Computed values

Crystal  Symmetry  Method  Result
yttrium heptatantalate (YTa7O19)  P-6c2  r2SCAN meta-GGA  density 8.29 g/cm³; energy above competing phases -4 meV/atom; cohesive energy 7.41 eV/atom
ScZr2Ru4Bi  I4/mmm  r²SCAN+rVV10  density 10.30 g/cm³; energy above competing phases 53 meV/atom; cohesive energy 6.21 eV/atom; states at Fermi level 0.12 per eV per atom